Simulation summary

rhombohedral Mg3ZrRh4 (R-3m, #166) was studied in PET-MAD-S 1.6 (machine-learned potential), where its lowest optical phonon at the zone centre (negative if imaginary) equals 116.3 cm⁻¹.

Within N12, tetragonal Na2CdSiSe4 (I-42m, #121) is found to have a lowest optical phonon at the zone centre (negative if imaginary) of 58.30 cm⁻¹, a mean electronic relative permittivity of 6.006, a long-wavelength refractive index (mean over directions) of 2.451 and a birefringence (extraordinary less ordinary index) of 0.335.

Within PBEsol, tetragonal Pb3Hf2O7 (I4/mmm, #139) (at the lattice parameters of Ba3Hf2O7) is found to have a lowest optical phonon at the zone centre (negative if imaginary) of -109.3 cm⁻¹.

Within r2SCAN, orthorhombic MgLa2 (Cmcm, #63) is found to have a lowest optical phonon at the zone centre (negative if imaginary) of 25.18 cm⁻¹.

rhombohedral YAlCO (R-3m, #166) was studied in HSE06, where its lowest optical phonon at the zone centre (negative if imaginary) equals 110.6 cm⁻¹.

tetragonal XeCl2 (I4/mmm, #139) was studied in r2SCAN+D3(BJ), where its lowest optical phonon at the zone centre (negative if imaginary) equals 58.99 cm⁻¹.

Within r2SCAN, triclinic ordered Pt5Si0.5Ge0.5 (P-1, #2) is found to have a lowest optical phonon at the zone centre (negative if imaginary) of 15.94 cm⁻¹.

tetragonal PdPtNi2GeSi (P4mm, #99) (under uniaxial strain of -2.4% in the [110] direction) was studied in PBEsol, where its lowest optical phonon at the zone centre (negative if imaginary) equals 89.82 cm⁻¹.

tetragonal NaHgSbSe4 (I-4, #82) (at the lattice parameters of NaHgSbS4) was studied in PBEsol, where its lowest optical phonon at the zone centre (negative if imaginary) equals 27.55 cm⁻¹.

MgZrIrIn (F-43m) (-1.5% uniaxial strain along [110]) was studied in PBEsol, where its lowest optical phonon at the zone centre (negative if imaginary) equals 128.9 cm⁻¹.

Within PBEsol, MgHgZn3S5 (R3m) (on the lattice of CdHgZn3S5) is found to have a lowest optical phonon at the zone centre (negative if imaginary) of 28.63 cm⁻¹.

monoclinic K2HgSiS3Se (Cm, #8) was studied in r2SCAN+D3(BJ)-ATM, where its lowest optical phonon at the zone centre (negative if imaginary) equals 43.27 cm⁻¹, its mean electronic relative permittivity equals 4.847 and its long-wavelength refractive index (mean over directions) equals 2.202.